Relaxed structures from a DFT study of these cases:
- an N dangling bond (backed by three Ga) with added F near the interface of Al2SiO5 on GaN(0001)
- an N dangling bond (backed by three Ga) near the interface of Al2SiO5 on GaN(0001)

They can include metastable forms and reference structures, such as a clean host or a free molecule. Learned potentials proposed many of the starting structures, and made any amorphous part.

A periodic cell (Al30FGa75H3N75O76Si15, charge +2), relaxed in r2SCAN:
275
Lattice="11.4785 0 0 -0.4415 11.47 0 0.5053 -0.5656 23.5528" pbc="T T T"
N 0.474 1.666 0.048
N 7.233 8.611 0.031
N 0.999 10.148 0.022
N 3.608 0.968 0.108
N 2.683 3.949 0.09
N 8.091 5.564 0.085
N 10.283 7.855 0.058
N 9.386 10.876 0.067
Ga 8.47 0.73 0.485
Ga 5.446 1.527 0.499
Ga 7.59 3.749 0.54
Ga 4.494 4.505 0.546
Ga 3.64 7.531 0.514
Ga 5.852 9.844 0.545
Ga 10.691 3.012 0.636
Ga 1.411 5.304 0.618
Ga 9.887 6.015 0.601
Ga 6.706 6.834 0.603
Ga 0.584 8.344 0.644
Ga 2.818 10.533 0.559
Ga 2.199 2.224 0.722
Ga 8.935 9.088 0.705
Ga -0.329 11.384 0.702
N 8.477 0.696 2.474
N 5.408 1.462 2.476
N 7.603 3.751 2.512
N 4.511 4.506 2.534
N 3.623 7.569 2.52
N 5.851 9.892 2.517
N 2.766 10.634 2.53
N 2.29 2.202 2.636
N 10.697 2.988 2.589
N 1.431 5.305 2.575
N 9.835 6.049 2.566
N 6.725 6.819 2.57
N 0.568 8.346 2.582
N 8.949 9.108 2.627
N -0.341 11.387 2.626
Ga 6.725 0.195 3.162
Ga 3.653 0.935 3.193
Ga 8.917 2.475 3.165
Ga 5.842 3.244 3.159
Ga 2.755 4.011 3.195
Ga 11.148 4.774 3.21
Ga 8.055 5.535 3.17
Ga 4.952 6.293 3.159
Ga 1.889 7.072 3.222
Ga 10.28 7.826 3.222
Ga 7.16 8.601 3.193
Ga 4.087 9.35 3.161
Ga 1.011 10.127 3.224
Ga 9.356 10.905 3.215
Ga 0.524 1.704 3.256
N 6.723 0.194 5.124
N 3.635 0.941 5.15
N 8.926 2.476 5.124
N 5.835 3.244 5.116
N 8.051 5.538 5.132
N 4.949 6.3 5.121
N 7.159 8.605 5.148
N 4.074 9.362 5.129
N 0.538 1.705 5.198
N 2.746 4.002 5.152
N 11.146 4.77 5.158
N 1.872 7.074 5.171
N 10.272 7.842 5.172
N 0.994 10.133 5.175
N 9.368 10.902 5.163
Ga 11.575 -0.08 5.829
Ga 8.484 0.704 5.787
Ga 5.394 1.468 5.775
Ga 2.312 2.22 5.81
Ga 10.686 2.99 5.789
Ga 7.599 3.751 5.762
Ga 4.51 4.523 5.773
Ga 1.432 5.285 5.795
Ga 9.819 6.053 5.774
Ga 6.708 6.814 5.763
Ga 3.644 7.58 5.79
Ga 0.558 8.356 5.824
Ga 8.926 9.114 5.789
Ga 5.829 9.881 5.781
Ga 2.758 10.63 5.817
N 8.499 0.698 7.735
N 5.384 1.472 7.721
N 10.698 2.987 7.736
N 7.602 3.744 7.714
N 4.505 4.521 7.722
N 1.438 5.283 7.739
N 9.834 6.048 7.718
N 6.706 6.807 7.715
N 3.648 7.572 7.735
N 8.933 9.103 7.744
N 5.829 9.878 7.734
N 11.572 -0.088 7.791
N 2.309 2.212 7.776
N 0.571 8.366 7.778
N 2.752 10.623 7.779
Ga 6.721 0.205 8.344
Ga 8.055 5.541 8.311
Ga 3.645 0.93 8.413
Ga 0.527 1.705 8.397
Ga 8.939 2.482 8.377
Ga 5.825 3.256 8.365
Ga 2.756 4.012 8.398
Ga 11.157 4.766 8.363
Ga 4.947 6.287 8.406
Ga 1.894 7.062 8.393
Ga 10.276 7.833 8.366
Ga 7.157 8.59 8.358
Ga 4.074 9.334 8.427
Ga 9.353 10.881 8.42
Ga 0.996 10.146 8.478
N 8.075 5.556 10.233
N 6.712 0.234 10.265
N 8.948 2.499 10.333
N 5.813 3.275 10.307
N 11.169 4.763 10.308
N 1.898 7.059 10.32
N 10.308 7.819 10.308
N 7.15 8.576 10.299
N 3.64 0.92 10.378
N 0.504 1.7 10.355
N 2.743 4.013 10.362
N 4.941 6.266 10.359
N 4.072 9.304 10.377
N 9.312 10.869 10.393
N 0.983 10.178 10.486
Ga 5.401 1.475 10.942
Ga 2.287 2.213 10.891
Ga 7.595 3.803 10.859
Ga 9.831 6.044 10.866
Ga 6.718 6.787 10.901
Ga 5.84 9.894 10.899
Ga 8.439 0.724 10.969
Ga 10.699 3.013 10.985
Ga 1.434 5.308 10.973
Ga 0.586 8.331 10.954
Ga 8.909 9.042 10.994
Ga 11.488 -0.056 11.053
Ga 4.498 4.516 11.06
Ga 3.637 7.532 11.124
Ga 2.817 10.601 11.126
H 9.044 8.714 12.486
O 6.037 10.337 12.608
O 2.236 2.092 12.748
O 7.569 3.836 12.701
O 9.795 5.68 12.703
O 6.851 6.421 12.681
O 8.351 1.084 12.835
O 5.457 1.815 12.796
O 0.962 8.182 12.751
O 11.087 0.374 12.899
O 11.103 3.159 12.88
O 4.166 4.162 12.919
O 1.189 5.454 12.866
O 3.571 7.077 12.892
O 3.33 10.44 12.882
Al 7.114 2.264 13.416
Al 0.617 1.779 13.513
Al 11.14 4.833 13.497
Al 8.195 5.431 13.516
Al 3.869 2.238 13.609
Al 2.165 6.645 13.807
Al 9.511 0.184 13.89
O 8.145 10.083 14.024
Si 6.452 10.074 14.11
Si 0.556 8.819 14.183
Al 6.356 7.045 14.296
O 1.339 10.207 14.423
Si 2.878 10.793 14.38
Si 4.292 4.758 14.457
O 10.494 8.887 14.463
O 3.453 0.894 14.645
O 8.132 7.036 14.627
O 5.934 8.65 14.634
O 5.579 5.589 14.845
O 8.778 4.465 14.868
Al 8.848 8.626 14.88
O 7.107 2.412 15.084
O 4.097 3.246 15.141
O 2.964 5.511 15.105
O 1.161 7.54 15.079
O 6.479 -0.275 15.16
O 0.769 1.717 15.188
O 11.209 5.239 15.269
O 9.732 0.757 15.472
O 3.557 10.275 15.838
Si 9.774 4.751 16.032
Al 0.104 6.747 16.433
O 8.633 9.252 16.438
Al 1.062 0.82 16.577
Si 6.669 2.442 16.58
Al 5.612 -0.37 16.654
O 5.305 1.519 16.846
Al 3.623 2.395 16.754
O 10.118 3.368 16.866
O 9.7 6.116 16.943
O 0.759 10.572 16.861
Al 9.501 1.396 17.019
O 1.775 3.505 16.956
Al 2.782 5.039 16.971
O 6.592 3.892 17.232
O 2.687 0.973 17.301
O 1.469 6.178 17.423
O 11.152 8.145 17.386
Al 2.652 10.633 17.387
O 7.776 1.61 17.52
Al 0.25 3.243 17.718
O 3.901 6.602 17.689
O 6.718 6.803 17.719
O 3.996 3.873 17.767
O 6.531 10.135 17.769
O 11.318 1.391 17.885
Si 8.147 9.718 17.853
Si 0.383 9.419 17.959
Al 8.441 6.744 18.219
O 2.02 9.055 18.187
O 4.205 10.8 18.213
O 9.355 -0.261 18.255
Al 2.421 7.33 18.435
Si 5.33 6.896 18.509
Al 5.546 4.061 18.608
O 8.441 8.452 18.837
O 11.339 4.107 19.181
Al 5.432 10.058 19.215
O 11.223 10.181 19.193
Al 10.757 0.152 19.257
O 8.844 5.318 19.251
O 4.953 8.288 19.291
Al 7.575 1.718 19.38
O 9.19 2.545 19.413
O 5.408 5.58 19.542
O 6.241 2.816 19.656
Si 9.766 4.094 19.651
O 7.087 0.094 19.977
O 2.082 6.973 20.049
O 10.695 0.911 20.907
O 5.371 9.993 21.07
O 1.692 -0.404 21.253
O 7.706 2.007 21.34
O 1.448 2.563 21.288
O 10.121 3.819 21.285
O 2.272 4.745 21.317
O 9.377 7.292 21.297
O 6.347 7.474 21.342
O 4.694 3.236 21.376
Al 5.688 5.823 21.439
O 0.227 8.642 21.444
O 2.929 9.01 21.371
O 8.045 9.857 21.35
Al 9.465 2.146 21.54
Si 6.343 3.061 21.469
Al 0.455 4.24 21.528
O 6.924 4.572 21.483
O 0.274 6.037 21.46
Si 2.411 6.362 21.497
O 4.058 6.641 21.507
Al 4.623 8.403 21.478
Si 6.753 10.799 21.467
Al 0.858 0.991 21.735
Al 7.923 8.134 21.666
Al 3.049 3.257 21.783
Si 10.862 7.319 21.846
Si 1.515 9.585 21.788
F 4.058 0.584 22.197
H 8.538 5.005 22.615
H 9.896 10.236 22.6
N 7.181 -0.334 23.248
N 9.476 1.939 23.439
N 6.332 2.718 23.383
N 2.316 6.53 23.374
N 11.694 4.173 23.5
N 5.485 5.705 23.522
N 4.638 8.733 23.476

A periodic cell (Al30FGa75H3N75O76Si15), relaxed in r2SCAN:
275
Lattice="11.4785 0 0 -0.4415 11.47 0 0.5053 -0.5656 23.5528" pbc="T T T"
N 0.469 1.657 0.044
N 4.982 6.244 0.023
N 0.988 10.127 0.044
N 2.699 3.925 0.086
N 8.088 5.56 0.096
N 10.269 7.854 0.064
N 7.214 8.605 0.061
N 9.368 10.871 0.077
N 3.586 0.909 0.292
Ga 5.367 1.502 0.438
Ga 8.441 0.716 0.508
Ga 3.64 7.516 0.532
Ga 10.695 2.995 0.65
Ga 7.585 3.75 0.565
Ga 4.497 4.485 0.583
Ga 1.41 5.282 0.612
Ga 9.881 6.01 0.598
Ga 6.705 6.825 0.621
Ga 5.838 9.842 0.567
Ga 2.82 10.534 0.556
Ga 2.23 2.171 0.696
Ga 0.569 8.33 0.655
Ga 8.922 9.082 0.714
Ga -0.34 11.377 0.702
N 8.468 0.686 2.492
N 5.404 1.463 2.5
N 7.601 3.746 2.535
N 3.617 7.555 2.537
N 5.841 9.884 2.539
N 2.273 2.205 2.649
N 10.688 2.979 2.599
N 4.504 4.501 2.567
N 1.424 5.296 2.571
N 9.829 6.041 2.568
N 6.721 6.812 2.591
N 0.555 8.332 2.592
N 8.941 9.101 2.638
N 2.753 10.606 2.568
N -0.352 11.38 2.629
Ga 6.716 0.188 3.171
Ga 3.643 0.93 3.173
Ga 8.909 2.468 3.176
Ga 5.838 3.236 3.167
Ga 2.74 4.005 3.202
Ga 11.141 4.768 3.212
Ga 8.051 5.53 3.183
Ga 4.949 6.289 3.176
Ga 1.878 7.062 3.226
Ga 10.268 7.816 3.229
Ga 7.154 8.596 3.205
Ga 4.083 9.333 3.175
Ga 0.99 10.115 3.232
Ga 9.347 10.896 3.224
Ga 0.513 1.698 3.259
N 6.715 0.187 5.136
N 8.921 2.467 5.136
N 5.829 3.236 5.132
N 8.046 5.53 5.145
N 4.944 6.294 5.137
N 4.066 9.352 5.144
N 3.627 0.933 5.151
N 0.531 1.695 5.206
N 2.74 3.994 5.163
N 11.141 4.762 5.162
N 1.865 7.064 5.177
N 10.264 7.833 5.179
N 7.153 8.598 5.161
N 0.982 10.124 5.184
N 9.361 10.893 5.173
Ga 11.568 -0.09 5.837
Ga 8.481 0.694 5.796
Ga 5.384 1.458 5.778
Ga 2.307 2.208 5.811
Ga 10.683 2.982 5.793
Ga 7.598 3.742 5.768
Ga 4.507 4.515 5.778
Ga 1.426 5.276 5.799
Ga 9.817 6.041 5.78
Ga 6.707 6.804 5.771
Ga 3.637 7.568 5.798
Ga 0.552 8.343 5.827
Ga 8.922 9.103 5.798
Ga 5.825 9.87 5.789
Ga 2.749 10.623 5.817
N 8.493 0.691 7.746
N 5.376 1.466 7.727
N 10.692 2.981 7.744
N 7.597 3.737 7.723
N 4.498 4.516 7.729
N 1.432 5.279 7.746
N 9.828 6.042 7.723
N 6.7 6.801 7.721
N 3.641 7.567 7.743
N 5.82 9.874 7.743
N 11.562 -0.094 7.801
N 2.3 2.207 7.783
N 0.564 8.361 7.782
N 8.926 9.098 7.752
N 2.742 10.618 7.785
Ga 6.712 0.201 8.348
Ga 8.048 5.539 8.313
Ga 3.635 0.925 8.414
Ga 0.518 1.699 8.4
Ga 8.931 2.476 8.381
Ga 5.818 3.252 8.366
Ga 2.748 4.008 8.397
Ga 11.148 4.763 8.364
Ga 4.941 6.286 8.406
Ga 1.885 7.062 8.395
Ga 10.269 7.828 8.369
Ga 7.15 8.584 8.364
Ga 4.064 9.332 8.43
Ga 9.343 10.871 8.434
Ga 0.985 10.141 8.48
N 8.069 5.553 10.238
N 6.707 0.231 10.271
N 8.943 2.492 10.342
N 5.809 3.269 10.311
N 11.164 4.758 10.314
N 1.893 7.058 10.326
N 10.302 7.819 10.307
N 7.138 8.572 10.302
N 3.633 0.917 10.383
N 0.498 1.694 10.364
N 2.738 4.008 10.365
N 4.935 6.264 10.364
N 4.065 9.303 10.381
N 9.302 10.861 10.413
N 0.973 10.174 10.496
Ga 5.398 1.47 10.94
Ga 2.283 2.208 10.891
Ga 7.593 3.799 10.858
Ga 9.827 6.044 10.859
Ga 6.714 6.783 10.898
Ga 5.839 9.887 10.901
Ga 8.433 0.716 10.98
Ga 10.695 3.009 10.985
Ga 1.431 5.304 10.967
Ga 0.578 8.324 10.954
Ga 8.902 9.022 11.014
Ga 11.478 -0.061 11.064
Ga 4.497 4.512 11.053
Ga 3.635 7.528 11.12
Ga 2.812 10.595 11.124
H 9.001 8.659 12.494
O 6.028 10.35 12.606
O 7.565 3.84 12.704
O 9.792 5.68 12.703
O 6.841 6.419 12.685
O 8.345 1.095 12.848
O 5.45 1.821 12.796
O 2.232 2.095 12.752
O 0.96 8.179 12.761
O 11.075 0.38 12.915
O 11.102 3.161 12.888
O 4.162 4.168 12.919
O 1.19 5.457 12.865
O 3.568 7.083 12.897
O 3.317 10.441 12.884
Al 7.103 2.271 13.417
Al 0.614 1.779 13.521
Al 11.141 4.838 13.49
Al 8.191 5.438 13.512
Al 3.864 2.242 13.61
Al 2.155 6.66 13.802
Al 9.498 0.202 13.921
O 8.141 10.104 14.031
Si 6.453 10.087 14.102
Si 0.553 8.826 14.189
Al 6.356 7.052 14.297
O 1.331 10.218 14.425
Si 2.875 10.798 14.38
Si 4.284 4.766 14.454
O 10.493 8.891 14.471
O 3.459 0.896 14.648
O 8.132 7.047 14.625
O 5.939 8.659 14.629
O 8.76 4.481 14.876
O 5.569 5.6 14.85
Al 8.839 8.645 14.87
O 7.077 2.422 15.084
O 4.084 3.256 15.14
O 2.958 5.521 15.105
O 1.157 7.55 15.091
O 6.463 -0.27 15.156
O 0.789 1.708 15.191
O 11.206 5.246 15.26
O 9.712 0.778 15.503
O 3.548 10.267 15.837
Si 9.775 4.755 16.026
Al 0.101 6.75 16.446
O 8.663 9.26 16.439
Al 1.042 0.791 16.571
Si 6.643 2.417 16.582
Al 5.618 -0.386 16.659
Al 3.594 2.389 16.747
O 5.27 1.508 16.836
O 10.124 3.367 16.839
O 1.781 3.503 16.944
O 9.711 6.115 16.947
O 0.754 10.545 16.864
Al 2.789 5.037 16.971
Al 9.472 1.406 17.056
O 6.589 3.862 17.247
O 2.669 0.958 17.303
O 1.478 6.176 17.417
O 11.162 8.131 17.434
Al 2.655 10.624 17.39
O 7.724 1.554 17.513
Al 0.251 3.229 17.697
O 3.911 6.599 17.709
O 6.738 6.808 17.686
O 6.528 10.107 17.745
O 3.99 3.863 17.771
Si 8.148 9.709 17.848
O 11.322 1.383 17.881
Si 0.391 9.414 17.987
Al 8.449 6.735 18.231
O 2.03 9.048 18.206
O 4.21 10.777 18.213
O 9.356 -0.271 18.271
Si 5.364 6.887 18.505
Al 2.421 7.316 18.452
Al 5.541 4.028 18.617
O 8.444 8.445 18.832
O 11.327 4.086 19.155
Al 5.45 10.058 19.23
O 11.252 10.207 19.214
Al 10.759 0.164 19.261
O 9.177 2.521 19.29
O 8.846 5.297 19.252
O 5.001 8.271 19.305
Al 7.556 1.682 19.401
O 5.472 5.563 19.507
Si 9.753 4.046 19.627
O 6.185 2.767 19.671
O 7.06 0.025 19.934
O 2.039 6.936 20.048
O 10.741 0.91 20.915
O 5.332 9.964 21.096
O 1.803 -0.413 21.291
O 7.765 1.914 21.304
O 1.531 2.55 21.27
O 10.118 3.739 21.254
O 9.335 7.349 21.304
O 4.711 3.786 21.387
O 2.187 4.785 21.359
Al 5.624 5.595 21.422
O 11.608 6.011 21.429
O 6.327 7.336 21.387
O 2.912 8.886 21.418
O 7.972 9.835 21.37
Si 6.234 2.883 21.496
Al 0.42 4.253 21.54
O 6.994 4.406 21.514
Si 2.434 6.395 21.506
O 4.066 6.585 21.499
Al 4.656 8.335 21.502
O 0.215 8.645 21.455
Si 6.699 10.815 21.483
F 5.328 1.415 21.563
Al 9.479 2.093 21.604
Al 0.926 0.986 21.729
Al 7.855 8.112 21.7
Al 3.078 3.353 21.776
Si 10.819 7.328 21.848
Si 1.528 9.552 21.819
H 8.497 4.968 22.626
H 9.87 10.227 22.61
N 7.162 -0.345 23.274
N 6.341 2.727 23.443
N 2.307 6.526 23.381
N 9.469 1.924 23.48
N 11.684 4.158 23.501
N 4.635 8.707 23.499

A periodic cell (Al30FGa75H3N75O76Si15), relaxed in r2SCAN:
275
Lattice="11.4785 0 0 -0.4415 11.47 0 0.5053 -0.5656 23.5528" pbc="T T T"
N 7.246 8.583 0.042
N 1.012 10.118 0.036
N 0.496 1.647 0.051
N 2.707 3.922 0.08
N 8.111 5.546 0.121
N 5.001 6.272 0.055
N 10.296 7.836 0.072
N 9.398 10.858 0.069
N 3.631 0.906 0.28
Ga 5.413 1.5 0.423
Ga 8.484 0.713 0.489
Ga 4.486 4.494 0.534
Ga 3.642 7.519 0.536
Ga 7.61 3.731 0.559
Ga 1.441 5.264 0.616
Ga 9.902 5.998 0.629
Ga 6.73 6.817 0.633
Ga 5.867 9.819 0.553
Ga 2.836 10.535 0.554
Ga 2.262 2.17 0.667
Ga 10.728 2.989 0.655
Ga 0.598 8.318 0.661
Ga 8.947 9.071 0.707
Ga -0.311 11.369 0.697
N 8.488 0.681 2.477
N 5.43 1.458 2.469
N 7.611 3.735 2.524
N 4.522 4.497 2.543
N 3.629 7.557 2.544
N 5.861 9.877 2.526
N 2.296 2.198 2.636
N 10.704 2.973 2.604
N 1.441 5.29 2.583
N 9.843 6.036 2.59
N 6.738 6.809 2.6
N 0.571 8.33 2.598
N 8.957 9.096 2.632
N 2.77 10.605 2.564
N -0.334 11.373 2.627
Ga 6.736 0.182 3.157
Ga 3.663 0.927 3.163
Ga 8.924 2.46 3.172
Ga 5.846 3.234 3.156
Ga 2.76 3.998 3.191
Ga 11.16 4.761 3.218
Ga 8.063 5.522 3.185
Ga 4.959 6.283 3.166
Ga 1.892 7.056 3.23
Ga 10.283 7.815 3.235
Ga 7.172 8.593 3.206
Ga 4.1 9.331 3.173
Ga 1.008 10.111 3.233
Ga 9.365 10.891 3.218
Ga 0.535 1.692 3.251
N 6.726 0.183 5.125
N 3.641 0.929 5.142
N 8.93 2.462 5.132
N 5.837 3.23 5.121
N 8.054 5.523 5.146
N 4.953 6.289 5.133
N 4.079 9.351 5.141
N 0.544 1.691 5.201
N 2.752 3.988 5.157
N 11.151 4.757 5.167
N 1.875 7.061 5.182
N 10.273 7.831 5.184
N 7.163 8.596 5.161
N 0.995 10.121 5.185
N 9.371 10.889 5.168
Ga 11.578 -0.093 5.833
Ga 8.49 0.69 5.792
Ga 5.396 1.453 5.774
Ga 2.32 2.204 5.807
Ga 10.693 2.975 5.79
Ga 7.606 3.736 5.766
Ga 4.517 4.511 5.774
Ga 1.438 5.27 5.797
Ga 9.826 6.036 5.779
Ga 6.715 6.8 5.768
Ga 3.648 7.565 5.795
Ga 0.562 8.34 5.828
Ga 8.932 9.101 5.799
Ga 5.836 9.869 5.788
Ga 2.761 10.621 5.816
N 8.496 0.687 7.743
N 5.383 1.462 7.724
N 10.697 2.975 7.742
N 7.601 3.732 7.721
N 4.505 4.512 7.726
N 1.438 5.275 7.746
N 9.832 6.039 7.723
N 6.705 6.799 7.721
N 3.647 7.566 7.742
N 5.826 9.872 7.743
N 11.566 -0.098 7.799
N 2.307 2.202 7.78
N 0.569 8.359 7.783
N 8.93 9.096 7.753
N 2.748 10.616 7.784
Ga 8.051 5.535 8.312
Ga 6.718 0.199 8.352
Ga 3.642 0.922 8.415
Ga 0.524 1.695 8.398
Ga 8.935 2.472 8.38
Ga 5.822 3.247 8.366
Ga 2.754 4.003 8.396
Ga 11.152 4.759 8.36
Ga 4.945 6.283 8.404
Ga 1.89 7.06 8.393
Ga 10.273 7.825 8.368
Ga 7.154 8.582 8.367
Ga 4.07 9.33 8.431
Ga 9.346 10.87 8.434
Ga 0.99 10.139 8.479
N 8.067 5.548 10.238
N 6.708 0.23 10.276
N 8.943 2.49 10.342
N 5.809 3.265 10.312
N 11.164 4.755 10.31
N 1.892 7.058 10.326
N 10.3 7.816 10.305
N 7.138 8.572 10.307
N 3.636 0.915 10.385
N 0.499 1.69 10.363
N 2.739 4.005 10.364
N 4.932 6.261 10.362
N 4.067 9.302 10.384
N 9.3 10.861 10.412
N 0.973 10.172 10.495
Ga 2.284 2.205 10.893
Ga 7.592 3.794 10.861
Ga 9.826 6.041 10.855
Ga 6.712 6.78 10.895
Ga 5.84 9.887 10.912
Ga 8.433 0.717 10.989
Ga 5.4 1.467 10.95
Ga 10.695 3.006 10.98
Ga 1.431 5.302 10.962
Ga 0.575 8.322 10.954
Ga 8.905 9.021 11.015
Ga 11.477 -0.065 11.063
Ga 4.497 4.508 11.053
Ga 3.634 7.526 11.12
Ga 2.811 10.592 11.125
H 9.015 8.669 12.496
O 6.009 10.364 12.618
O 7.554 3.837 12.706
O 9.785 5.677 12.7
O 6.826 6.414 12.681
O 5.447 1.82 12.808
O 2.226 2.092 12.754
O 0.936 8.178 12.765
O 11.064 0.374 12.914
O 8.336 1.099 12.86
O 11.096 3.156 12.883
O 4.155 4.163 12.919
O 1.182 5.456 12.858
O 3.555 7.085 12.896
O 3.304 10.439 12.889
Al 7.097 2.276 13.441
Al 0.605 1.773 13.517
Al 11.136 4.832 13.482
Al 8.181 5.441 13.505
Al 3.858 2.242 13.615
Al 2.142 6.659 13.8
Al 9.488 0.194 13.926
O 8.124 10.098 14.032
Si 6.437 10.086 14.112
Si 0.534 8.824 14.196
Al 6.342 7.048 14.294
O 1.318 10.213 14.429
Si 2.86 10.797 14.384
Si 4.27 4.765 14.454
O 10.477 8.903 14.493
O 8.118 7.047 14.617
O 5.918 8.654 14.625
O 3.448 0.896 14.652
O 8.734 4.478 14.867
O 5.555 5.598 14.852
Al 8.822 8.643 14.879
O 7.051 2.432 15.114
O 4.073 3.257 15.148
O 2.941 5.517 15.095
O 1.136 7.54 15.09
O 6.457 -0.281 15.183
O 0.758 1.684 15.188
O 11.196 5.223 15.252
O 9.679 0.756 15.516
O 3.53 10.268 15.844
Si 9.759 4.737 16.01
Al 0.083 6.731 16.446
O 8.597 9.24 16.448
Al 1.005 0.765 16.568
Si 6.614 2.417 16.613
Al 5.585 -0.37 16.671
Al 3.544 2.386 16.749
O 10.098 3.338 16.803
O 5.239 1.507 16.853
O 1.77 3.487 16.901
O 9.695 6.105 16.919
O 0.725 10.522 16.863
Al 2.769 5.031 16.962
Al 9.444 1.391 17.068
O 2.633 0.942 17.295
O 6.547 3.846 17.313
O 1.464 6.169 17.417
O 11.13 8.11 17.428
Al 2.622 10.615 17.394
O 7.697 1.567 17.557
Al 11.712 3.214 17.652
O 3.897 6.574 17.655
O 6.723 6.804 17.665
O 3.942 3.843 17.8
O 6.515 10.136 17.808
O 11.3 1.372 17.879
Si 8.131 9.706 17.87
Si 0.364 9.389 17.985
Al 8.436 6.736 18.202
O 2.006 9.031 18.198
O 4.178 10.778 18.22
O 9.346 -0.278 18.267
Al 2.431 7.307 18.441
Si 5.339 6.873 18.465
Al 5.474 4.021 18.662
O 8.429 8.432 18.842
O 11.317 4.136 19.06
O 8.847 5.319 19.225
O 4.941 8.253 19.247
Al 5.389 10.005 19.217
O 11.212 10.173 19.208
Al 10.744 0.147 19.272
O 9.182 2.561 19.298
Al 7.555 1.759 19.449
O 5.42 5.58 19.501
Si 9.781 4.09 19.604
O 6.131 2.791 19.781
O 2.108 6.931 20.048
O 7.142 0.128 20.056
O 10.693 0.901 20.913
O 5.384 9.954 21.054
O 10.163 3.808 21.231
O 1.682 -0.433 21.271
O 7.785 2.139 21.325
O 1.348 2.61 21.297
O 2.299 4.696 21.345
O 9.397 7.249 21.312
O 8.039 9.767 21.35
F 3.737 1.587 21.414
Al 5.611 5.695 21.426
O 6.312 7.403 21.366
O 2.95 9.011 21.371
Si 6.423 3.204 21.515
O 4.834 3.908 21.505
O 7.11 4.679 21.486
O 0.323 6.019 21.488
Si 2.402 6.311 21.507
O 4.043 6.63 21.541
Al 4.631 8.366 21.526
O 0.248 8.61 21.451
Si 6.777 10.744 21.471
Al 9.523 2.157 21.584
Al 0.49 4.207 21.588
Al 0.908 1.005 21.728
Al 3.173 3.177 21.716
Al 7.905 8.044 21.674
Si 1.532 9.565 21.803
Si 10.881 7.292 21.864
H 8.522 4.995 22.649
H 9.909 10.216 22.602
N 7.206 -0.354 23.237
N 6.341 2.722 23.355
N 2.325 6.503 23.399
N 9.499 1.926 23.464
N 11.699 4.16 23.535
N 4.649 8.715 23.499
